Computed values

Crystal & Symmetry & Functional & Line resistivity at 8 nm linewidth and 300 K (square cross-section, r2SCAN) [micro-ohm cm] \\
\hline
ordered W0.5Mo0.5 & Fd-3m, #227 & DFT-r2SCAN & 18.0 \\
NbZrN & P4/nmm, #129 & DFT-r2SCAN & 33.3 \\
BiPb3In & P2_1/m, #11 & DFT-r2SCAN & 92.4 \\
Ga3Ir4Th2 & Cmce, #64 & DFT-r2SCAN & 93.0 \\
PdNiSi2 & P2_1/m, #11 & DFT-r2SCAN & 23.1 \\